1. amorphous SnO2, reaction Sn-O + NH3 → Sn-NH2 + H-O of one molecule with one Sn-O bond, at one 2.05 Å bond picked for a low transition state, with the attacked Sn bonded to 5 O, and the leaving O to 3 Sn at angles of 106° and 126° to the bond: r²SCAN on r²SCAN+rVV10 geometries (remark: barely checked against measurements; a learned potential made the glass; other bonds change too; probably about 0.2 eV too low, to judge by coupled cluster on molecules; the search is unsure in glasses with a metal; includes the molecule's move from another atom, where it may react more easily; the attacked bond doesn't fully break) barrier to reaction from the molecule's energetically most favourable state beside the bond 0.48 eV